First-principles data

Formula	Symmetry	Case	measured	Functional	Remark	Result
ζ-Nb2O5	-	point defect La_Nb	-	HSE06 hybrid DFT	less sure for a partly filled d or f shell; a charge may not be stable; the host's gap is unsure	double donor level (+2/+1) above Ev 1.39 eV; double donor level (+2/+1) below Ec 2.69 eV; donor level (+1/0) above Ev 1.45 eV; donor level (+1/0) below Ec 2.63 eV
cubic SrTiO3	Pm-3m	Ag on Ti's site	-	r2SCAN with HSE06 band edges	less sure for a partly filled d or f shell; the host's gap is unsure	double acceptor level (-1/-2) above Ev 1.86 eV; double acceptor level (-1/-2) below Ec 1.47 eV; triple acceptor level (-2/-3) above Ev 2.40 eV; triple acceptor level (-2/-3) below Ec 0.93 eV
wurtzite AlN	P6_3mc	point defect C_Al, N↑ − N↓ equivalent to 1 μB at q = 0 and 0 μB at q = -1	-	r2SCAN meta-GGA	this method missed its lab check	acceptor level (0/-1) above Ev 3.47 eV; acceptor level (0/-1) below Ec 1.44 eV
Ge4SeS3	P-1	interstitial Cr, an ordered alloy	-	DD-RSH-CAM	a lower state may be missing; a less sure level; less sure for a partly filled d or f shell; this method missed its lab check	double donor level (+2/+1) above Ev 0.76 eV; double donor level (+2/+1) below Ec 0.81 eV
Al7BN8	Cm	point defect Be_Al, ordered compound, not a random alloy, Wyckoff site 4b, 4 × N at d_avg = 1.90 Å	-	G0W0@r2SCAN + r2SCAN relaxation energies	the host's gap may be too narrow; a doubtful quasiparticle; not converged with the cell's size; not checked against measurements	transition level (+1/-1) above Ev 1.93 eV
monoclinic HfO2	P2_1/c	(V_O–Ca_Hf) defect complex, O site in a shell of 3 Hf, mean radius 2.08 Å, charge states 0 and -1 with net moments of 0 μB and 1 μB respectively, the -1 state being metastable	-	HSE06 hybrid DFT	-	acceptor level (0/-1) above Ev 4.37 eV; acceptor level (0/-1) below Ec 1.35 eV
diamond cubic Si	-	(Te_Si–Sb_Si) defect complex, lowest-energy configuration for each charge state	-	HSE06 hybrid DFT	the pair may not be bound	double donor level (+2/+1) above Ev 0.24 eV; pressure coefficient of the energy separation from the VBM up to the (+2/+1) level -11 meV/GPa; pressure derivative of the (+2/+1) level depth below the conduction-band minimum -7 meV/GPa
HfSiO4	I4_1/amd	(Y_Hf–B_Si) defect complex, lowest-energy configuration for each charge state	-	r2SCAN meta-GGA	the pair may not be bound; not checked against measurements	double acceptor level (-1/-2) above Ev 0.87 eV; pressure coefficient of the energy separation from the VBM up to the (-1/-2) level 4 meV/GPa; pressure derivative of the (-1/-2) level depth below the conduction-band minimum 20 meV/GPa
luzonite AlGa3As4	P-43m	point defect Ba_Al, chemically ordered alloy	-	G0W0@r2SCAN + r2SCAN relaxation energies	not converged with the cell's size; not checked against measurements	donor level (+1/0) above Ev 0.39 eV; acceptor level (0/-1) above Ev 0.79 eV
cubic La2O3	Ia-3	interstitial Ar	-	HSE06 hybrid DFT	the carriers may be the host's own; a lower state may be missing; r2SCAN misplaces the host's 4f levels; a charge may not be stable; the host's gap may be too narrow; the guest may have taken a host atom's site; this method missed its lab check	transition level (+2/0) above Ev 0.23 eV; transition level (+2/0) below Ec 4.72 eV
alpha-Al2O3	R-3c	Mg on Al's site next to Y on Al's site, in its lowest form at each charge	-	HSEsol	its two charges lie on unlike sites or axes; not checked against measurements	acceptor level (0/-1) above Ev 1.10 eV; pressure coefficient of the energy separation from the VBM up to the (0/-1) level 8 meV/GPa; pressure derivative of the (0/-1) level depth below the conduction-band minimum 42 meV/GPa
Aurivillius-phase Ta2Bi2SrO9	Cmc2_1	point defect Ce_Sr	-	DD-RSH-CAM	less sure for a partly filled d or f shell; not checked against measurements	double donor level (+2/+1) above Ev 1.99 eV; double donor level (+2/+1) below Ec 2.44 eV
Si2CN4	Aea2	Cu on Si's site	-	r2SCAN with HSE06 band edges	less sure for a partly filled d or f shell; the host's gap may be too narrow; this method missed its lab check	double donor level (+2/+1) above Ev 0.75 eV; double donor level (+2/+1) below Ec 5.02 eV; donor level (+1/0) above Ev 1.06 eV; donor level (+1/0) below Ec 4.71 eV; acceptor level (0/-1) above Ev 1.33 eV; acceptor level (0/-1) below Ec 4.44 eV
monoclinic ZrO2	-	point defect C_O, O site in a shell of 3 Zr, mean radius 2.09 Å, charge states +5 and +4 with net moments of 1 μB and 0 μB respectively, the +5 state being metastable	-	r2SCAN meta-GGA	it has rearranged away from the named sites; one charge is never the lowest (negative U); this method missed its lab check	transition level (+5/+4) above Ev 0.54 eV; transition level (+5/+4) below Ec 3.62 eV
ZnGaInO4	P2/m	(O_i–Al_Zn) defect complex, cation-ordered structure, total magnetic moment 0 μB for q = +1 and 1 μB for q = 0, metastable configuration at q = +1	-	HISS	one charge is never the lowest (negative U); this method missed its lab check	donor level (+1/0) above Ev 2.66 eV; donor level (+1/0) below Ec 1.38 eV
C	Fd-3m	(V_C–S_C) defect complex, N↑ − N↓ equivalent to 1 μB at q = -1 and 0 μB at q = -2	-	DD-r2SCAN	-	double acceptor level (-1/-2) above Ev 4.75 eV; double acceptor level (-1/-2) below Ec 0.83 eV
interstitial Au in amorphous SiO2	-	lowest-energy site per supercell, averaged over supercells	-	PBEsol on r2SCAN geometries	not checked against measurements; a learned potential made the glass; charge or spin leaves the guest in some cells; an electronic state is unsure; inside a band	triple donor level (+3/+2) above Ev -1.17 eV
ZrHfO4	Pc	(La_Zr–La_Hf) defect complex, ordered alloy, lowest-energy configuration for each charge state	-	DD-r2SCAN	the pair may not be bound; its two charges lie on unlike sites or axes; not checked against measurements	transition level (0/-2) above Ev 1.44 eV; pressure coefficient of the energy separation from the VBM up to the (0/-2) level 2 meV/GPa; pressure derivative of the (0/-2) level depth below the conduction-band minimum 12 meV/GPa
argutite (GeO2)	-	point defect Ir_Ge, lowest-energy configuration for each charge state	-	HSE06 hybrid DFT	not checked against measurements	donor level (+1/0) above Ev 1.45 eV; pressure coefficient of the energy separation from the VBM up to the (+1/0) level 1 meV/GPa; pressure derivative of the (+1/0) level depth below the conduction-band minimum 52 meV/GPa
4H-SiC	-	point defect B_Si, substitutional site 2b, coordination number 4 with C ligands, mean bond length at the site 1.89 Å	SiC (4H, P63mc): defect level above the valence band = 0.35 eV (for B, acceptor, B on Si site), defect level above the valence band = 300 meV (for B, acceptor, shallowest site)	r2SCAN with HSE06 band edges + a polaron self-interaction correction	may be too deep; the host's gap may be too narrow; this method missed its lab check	acceptor level (0/-1) above Ev 0.38 eV; acceptor level (0/-1) below Ec 2.76 eV
α-quartz SiO2	-	(Li_i–Mg_Si) defect complex, lowest-energy configuration for each charge state	-	HSEsol	the spin is unsure; not checked against measurements	donor level (+1/0) above Ev 1.08 eV; pressure coefficient of the energy separation from the VBM up to the (+1/0) level 32 meV/GPa; pressure derivative of the (+1/0) level depth below the conduction-band minimum 72 meV/GPa
rhombohedral perovskite AlLaO3	-	point defect Ta_i	-	HSE06 hybrid DFT	a lower state may be missing; spin-orbit coupling matters here, and is left out; less sure for a partly filled d or f shell; r2SCAN misplaces the host's 4f levels; a charge may not be stable; the host's gap may be too narrow; this method missed its lab check	donor level (+1/0) above Ev 4.81 eV; donor level (+1/0) below Ec 0.67 eV; acceptor level (0/-1) above Ev 5.00 eV; acceptor level (0/-1) below Ec 0.48 eV
S site substituted by NO in free-standing 2D 1T-SnS2	-	-	-	rev-vdW-DF2	such values missed their lab check	acceptor level (0/-1) above Ev 1.12 eV; acceptor level (0/-1) below Ec 0.36 eV; ε(0/-1) − E_vac -5.82 eV
Al3GaP4	P-43m	point defect Ru_Ga, chemically ordered alloy	-	DD-RSH-CAM	less sure for a partly filled d or f shell; a charge may not be stable	double acceptor level (-1/-2) above Ev 2.19 eV; double acceptor level (-1/-2) below Ec 0.27 eV